{"formula": "amorphous SiO2 with 4.1 OH per nm²", "case": "band of the Si-H stretch of SiH bonded to two Cl and O (one mode per cell) at the reacting site before the step O-SiHCl2* + H2O → O-SiHCl(OH)* + HCl (earlier: SiHCl3 binds at O-H and loses Cl as HCl), 1.5 nm² cell", "xc": "rev-vdW-DF2", "remark": "such values missed their lab check in r2SCAN+rVV10; one small patch, and a learned potential made the glass", "harmonic wavenumber [cm-1]": 2254}
{"formula": "amorphous InGaZnO4 (cooled at 270 K/ps)", "case": "O atom (bonded to 1 In and 2 Zn; 3.61 Å from the defect) at interstitial H (charge -1; as a hydroxyl; nearest metals In at 2.7 Å, In at 2.8 Å, Ga at 3.2 Å, In at 3.5 Å and Zn at 3.5 Å)", "xc": "HSE06 on r2SCAN geometries", "remark": "such values missed their lab check; a learned potential made the glass; it may ionize in a larger cell; metals trap two of the electrons, and in HSE06 such forms are almost never as stable as charge +1", "quadrupole coupling C_Q of ¹⁷O [MHz]": 4.85}
{"formula": "H diffusion along the fcc Rh Σ3[11̄0](111) STGB", "xc": "r²SCAN", "remark": "this method missed its lab check", "segregation energy from its most stable site in bulk Rh (negative if bound) [eV]": 0.00}
{"formula": "clean (110) surface of tungsten", "case": "inhibitor layer of C6H6 (bound by C6H6 → C6H5* + ½ H2), 1.48 nm² surface unit cell", "xc": "RPBE//r2SCAN+rVV10", "remark": "r2SCAN+rVV10 missed its lab check on layers' densities and losses", "reaction energy per added molecule (from 0 to 0.7 per nm²) [eV]": -0.30, "reaction energy per added molecule (from 0.7 to 1.3 per nm²) [eV]": -0.24, "reaction energy per added molecule (from 1.3 to 2 per nm²) [eV]": -0.23, "reaction energy per added molecule (from 2 to 2.7 per nm²) [eV]": 1.34, "reaction energy per added molecule (from 2.7 to 3.4 per nm²) [eV]": 1.72}
{"formula": "diamond cubic elemental silicon", "sg": "Fd3̄m", "case": "Ir_Si, uncharged, spin moment 1 μ_B per defect, 1e20 defects per cm³", "xc": "PBEsol (partly with r2SCAN force constants) + T-matrix and Boltzmann transport", "remark": "the same calculation in r2SCAN missed its lab check; leaves out scattering by the defect's spin or reorientation; rough, as its electronic state depends on the k-points", "lattice thermal conductivity at 300 K (free paths limited by boundaries to 20 nm) [W/(m K)]": 10.7, "lattice thermal conductivity at 300 K (free paths limited by boundaries to 100 nm) [W/(m K)]": 18.0, "lattice thermal conductivity at 300 K (free paths limited by boundaries to 1000 nm) [W/(m K)]": 24.1}
{"formula": "wurtzite cadmium(II) selenide", "case": "Cr_Cd", "xc": "r2SCAN+rVV10 with HSE06 band edges", "remark": "spin-orbit coupling matters here, and is left out; less sure for a partly filled d or f shell; a charge may not be stable; this method missed its lab check", "transition level above valence band (+2/+1) [eV]": 0.09, "transition level below conduction band (+2/+1) [eV]": 1.49, "lab value": "CdSe (phase not stated): defect level below the conduction band = 1.25 eV (for Cr, 80 K, deep donor, ionization of Cr2+), defect level below the conduction band = 1.25 eV (for Cr, 80 K, deep donor, Cr2+(d4) ionisation)"}
{"formula": "amorphous 4:1:1 indium-gallium-zinc oxide", "case": "O atom (of a hydroxyl; neighbours Zn at 2.02 Å (which has 4 O), In at 2.25 Å (5 O), In at 2.40 Å (5 O); H at 0.992 Å; 0.99 Å from the defect) at interstitial H (charge +1; as a hydroxyl; nearest metals Zn at 2.5 Å, In at 2.6 Å, Ga at 2.6 Å, In at 2.7 Å and In at 3.0 Å)", "xc": "r2SCAN with half a core hole", "remark": "such values missed their lab check; a learned potential made the glass", "shift of the onset of the O K-edge absorption (relative to the same atom without the defect) [eV]": 2.17, "shift of the centroid of the O K-edge absorption (relative to the same atom without the defect) [eV]": 1.69}
{"formula": "formation of CH₃CH(CH₃)OH* and Ti(NH₂)* from Ti(CH₃CH(CH₃)O)(NH₂)* and H* on the N/Ti-terminated (100) facet of TiN", "xc": "harmonic transition-state theory on optB88-vdW//rev-vdW-DF2", "remark": "the same calculation in rev-vdW-DF2 missed its lab check on barriers", "log10 of the forward rate constant in s⁻¹ (200 °C, per site at unit coverages)": -14.5, "log10 of the forward rate constant in s⁻¹ (300 °C, per site at unit coverages)": -9.6, "log10 of the forward rate constant in s⁻¹ (400 °C, per site at unit coverages)": -6.2, "log10 of the backward rate constant in s⁻¹ (300 °C, per site at unit coverages)": 10.0}
{"formula": "hydrogenated amorphous silicon (a-Si:H) containing 10% hydrogen (H₁₂Si₁₀₈ supercell)", "case": "one CH4 molecule, at the transition state in the bottleneck of one simulation cell, centered 1 Å from the nearest atom of the unperturbed glass, shortest contact H···Si 2.10 Å", "xc": "r2SCAN+rVV10", "remark": "a learned potential made the glass; bonds of the glass change; what the saddle joins is unconfirmed; the barrier is only a lower bound for its path; one of the path's saddles is unconfirmed, so the barrier may be too low; a lower path may be missing", "Bader charge of the molecule [e]": -0.19, "longest bond length in the molecule [Å]": 1.168, "largest displacement of an atom of the glass [Å]": 3.57, "strain energy of the glass [eV]": 3.84, "strain energy that stays once the gas is removed [eV]": 0.20}
{"formula": "gas-phase reaction AlEt3(NMe3) → AlEt3 + NMe3", "xc": "ωB97M-V//PBE0-D3(BJ)", "remark": "this method missed its lab check", "bond dissociation enthalpy at 298 K [kJ/mol]": 115.9, "Gibbs energy of reaction at 298 K and 1 bar [kJ/mol]": 61, "Gibbs energy of reaction at 500 K and 1 bar [kJ/mol]": 24, "Gibbs energy of reaction at 700 K and 1 bar [kJ/mol]": -12}
{"formula": "gaseous WH⁺", "case": "quintet, cation of: tungsten monohydride", "xc": "ωB97X-D3(BJ)", "W-H distance [Å]": 1.687}
{"formula": "bare (111) face of CoSi₂ whose outermost trilayer is Si–Co–Si", "case": "etch step CCl4(g) → CCl3 (near the surface, with no covalent bond to it) + Cl (on 1 Co and 1 Si) (CCl4 breaking its C-Cl bond), surface unit cell of 1.10 nm²", "xc": "RPBE//r2SCAN+rVV10", "remark": "not checked against measurements", "adsorption energy before reaction (negative if bound) [eV]": 0.24}
{"formula": "substitutional nitrogen impurity (N_O) in amorphous In-Ga-Zn-O of composition In:Ga:Zn = 3:1:1", "case": "at an O site with original Zn–O bonds of 2.00 and 2.06 Å and In–O bonds of 2.12 and 2.21 Å", "xc": "r²SCAN", "remark": "a learned potential made the glass; not checked against measurements, and a related check on crystals missed; one site in one model", "reaction energy of filling the O vacancy (negative if favourable) (from ½N2, charge 0 when empty and -1 when filled, Fermi level at the conduction band minimum) [eV]": 0.38, "reaction energy of filling the O vacancy (negative if favourable) (from ½N2, charge +2 when empty and -1 when filled, Fermi level at the conduction band minimum) [eV]": 1.17}
{"formula": "P42/nmc HfO₂ with 75 cation% Zr layered plane by plane into adjacent cation planes normal to the polar phase's c-axis", "case": "fully relaxed Zr₂₄Hf₈O₆₄ supercell", "xc": "r2SCAN+rVV10", "calculated band gap (counting any defect levels) [eV]": 4.7}
{"formula": "charge-compensated Mg-doped tetragonal ZrO₂ (P42/nmc) with Mg on 3.12% of cation sites and vacancies on 1.56% of O sites", "case": "coherent with the (111) plane of the polar phase at +2% biaxial strain, in its own most stable orientation, one SQS supercell (Zr₃₁MgO₆₃)", "xc": "GGA-PBEsol", "remark": "not checked against measurements; the tetragonal cell is distorted, and is tetragonal only on average", "shortest edge of the pseudocubic cell [Å]": 5.103, "middle edge of the pseudocubic cell [Å]": 5.107, "longest edge of the pseudocubic cell [Å]": 5.211}
{"formula": "vapor-phase oxidative addition (OA) step Ni(CO)₃ + SiH₂Cl₂ → NiH(SiHCl₂)(CO)₃", "xc": "collision-limit rate theory on ωB97M-V//ωB97X-D3(BJ)", "remark": "this method missed its lab check on rates; no saddle was found, and the real rate may be far lower; may be far slower at low pressure; the bond is only partly broken in the product", "log10 of an upper bound on the reaction probability per collision (100 °C, high-pressure limit)": -1.3, "log10 of an upper bound on the reaction probability per collision (200 °C, high-pressure limit)": -2.0, "log10 of an upper bound on the reaction probability per collision (300 °C, high-pressure limit)": -2.5, "log10 of an upper bound on the reaction probability per collision (400 °C, high-pressure limit)": -2.8}
{"formula": "rock-salt columbium carbide", "sg": "Fm3̄m", "xc": "GGA-PBEsol", "remark": "not checked against measurements", "Fermi surface area summed over both spins [Å⁻²]": 43.2, "mean Fermi velocity [×10⁵ m/s]": 8.31, "density of states at the Fermi level [states/(eV atom)]": 0.357}
{"formula": "manganese interstitial in amorphous SiO₂", "case": "averaged over cells with only the lowest-energy site of each counted", "xc": "r²SCAN", "remark": "not checked against measurements; a learned potential made the glass", "transition level above valence band (+2/+1) [eV]": 3.06, "transition level above valence band (+1/0) [eV]": 3.56}
{"formula": "the gas-phase reaction W(CO)5(thf) → W(CO)5 + THF", "case": "thf: tetrahydrofuran", "xc": "r2SCAN-D4//PBE0-D3(BJ)", "remark": "this method missed its lab check", "bond dissociation enthalpy at 298 K [kJ/mol]": 121.0}
{"formula": "free-standing (010) slab of polar orthorhombic (Pca21) HfO₂ with 6 cation layers", "case": "P ∥ c, 1 NH₃(ads) per face, 26 Å² cell", "xc": "r2SCAN+rVV10", "remark": "not checked against measurements", "mean cation Bader charge in cation layer 1 (counted from the surface, mean of both faces) [e]": 2.58, "mean cation Bader charge in cation layer 2 (counted from the surface, mean of both faces) [e]": 2.65, "mean cation Bader charge in cation layer 3 (counted from the surface, mean of both faces) [e]": 2.66}
{"formula": "HfZrO4", "sg": "Pc", "case": "interstitial W, an ordered alloy, in the lowest form on its migration path", "xc": "r²SCAN", "remark": "a rival form or path lies close; not checked against measurements", "relaxation volume (charge +2, Fermi level at the valence band top) [Å³]": 16.8, "relaxation volume (charge +2, Fermi level at the conduction band bottom) [Å³]": 20.9}
{"formula": "an isolated pair of neutral Sr and Rh atoms", "case": "lowest electronic state found, relative to the separate atoms", "xc": "scalar-relativistic CCSD(T)", "remark": "not checked against measurements", "interaction energy (1 Å apart) [eV]": 187.7, "interaction energy (1.1 Å apart) [eV]": 114.5, "interaction energy (1.2 Å apart) [eV]": 70.17, "interaction energy (1.3 Å apart) [eV]": 42.73, "interaction energy (1.4 Å apart) [eV]": 25.43, "interaction energy (1.5 Å apart) [eV]": 14.49}
{"formula": "pristine molybdenum (110) substrate", "case": "C atom (bonded to 2 O and C, and to Mo of the surface) of intact adsorbed tBuCOOH, coverage 0.89 × 10¹⁴ cm⁻²", "xc": "r2SCAN ΔSCF on r2SCAN+rVV10 geometries", "remark": "its lab check passed, but had no case like this", "core-level C 1s binding energy (from the Fermi level, calibrated to one measured line) [eV]": 286.43}
{"formula": "initially bare β-Si3N4(10-10), after replacing 2 N by 3 O at 1.5 places per nm²", "case": "1.32 nm² cell", "xc": "rev-vdW-DF2//r2SCAN+rVV10", "remark": "a rebuilt layer, which a real surface needn't reach", "shift of the vacuum level from the unmodified surface (against the potential deep in the slab) [eV]": -0.35}
{"formula": "Al(N(CH₃)₂)2F* → Al(N(CH₃)₂)2* + F* on the Al/Rh-terminated RhAl(110) surface", "xc": "r2SCAN+rVV10//rev-vdW-DF2", "remark": "the same calculation in rev-vdW-DF2 missed its lab check", "activation barrier from the adsorbed reactant [eV]": 0.97, "energy of the transition state relative to the gas-phase reactant [eV]": -1.99}
{"formula": "gas-phase dissociation n-C6H14 → nBu + C2H5", "case": "parent molecule: hexane", "xc": "CCSD(T)//ωB97X-D3(BJ)", "remark": "not checked against measurements", "bond dissociation energy at 0 K [eV]": 3.74}
{"formula": "Si₅₂N₅₆H₁₆ supercell representing Si-rich amorphous SiN:H with 13 at% H", "case": "reaction Si-N + H2O → Si-OH + H-N of one molecule with one Si-N bond, at one 1.78 Å bond picked for a low transition state, with the attacked Si bonded to 3 N and 1 Si, and the leaving N to 3 Si at angles of 103° and 113° to the bond, at the transition state", "xc": "r2SCAN+rVV10", "remark": "the glass is a bond-switching model", "Bader charge of the attacked Si [e]": 2.68, "Bader charge of the leaving N [e]": -2.20, "Bader charge of the molecule's O [e]": -1.36, "Bader charge of the transferred H [e]": 0.59}
{"formula": "Hf(CH3)2Cp2 adsorbed on Hf/N-terminated HfN(100)", "xc": "r2SCAN+rVV10//rev-vdW-DF2", "remark": "the same calculation in rev-vdW-DF2 missed its lab check; the program warned about an electronic state", "adsorption energy (negative if bound) [eV]": -1.33, "formation energy (against Hf(s), CH4(g) and H2(g)) [eV]": 10.87}
{"formula": "gaseous Te(OMe)2⁻", "case": "doublet, anion of: dimethoxotellurium", "xc": "ωB97X-D3(BJ)", "Hirshfeld charge on the Te atom [e]": -0.06, "Hirshfeld charge on each methoxo ligand [e]": -0.47, "Hirshfeld spin population on the Te atom": 0.77, "Hirshfeld spin population on each methoxo ligand": 0.11}
{"formula": "zinc-blende indium monophosphide", "sg": "F4̄3m", "case": "F_P, 1×10²⁰ cm⁻³ neutral defects, fluorine relaxed off-site into a vacancy–interstitial-like configuration", "xc": "r2SCAN + T-matrix and Boltzmann transport", "remark": "this method missed its lab check; rough, as an atom is too loosely held to be harmonic", "mean phonon-defect scattering rate from the mass change alone (0.5 THz) [ns⁻¹]": 0.00054, "mean phonon-defect scattering rate from the mass change alone (1 THz) [ns⁻¹]": 0.011, "mean phonon-defect scattering rate from the mass change alone (1.5 THz) [ns⁻¹]": 0.091, "mean phonon-defect scattering rate from the mass change alone (2 THz) [ns⁻¹]": 0.47, "mean phonon-defect scattering rate from the mass change alone (3 THz) [ns⁻¹]": 0.35}
{"formula": "AlN with dual cation substitution by Mg (16.7%) and Ta (8.33%) in the layered-hexagonal (h-BN-type) phase, layers held planar", "case": "in-plane cell vectors of the wurtzite phase's (0001) plane scaled by -3% biaxial strain, one special quasi-random Al₃₆Mg₈Ta₄N₄₈ cell", "xc": "r2SCAN+rVV10", "mean Bader charge of Al [e]": 2.52, "mean Bader charge of Mg [e]": 1.69, "mean Bader charge of Ta [e]": 2.51, "mean Bader charge of N [e]": -2.38}
{"formula": "gas-phase electron-impact dissociative ionization Pd(OAc) + e⁻ → OAc⁺ (rearranged) + Pd + 2e⁻", "xc": "r2SCAN-D4//ωB97X-D3(BJ)", "remark": "not checked against measurements", "thermochemical threshold energy at 0 K [eV]": 11.03}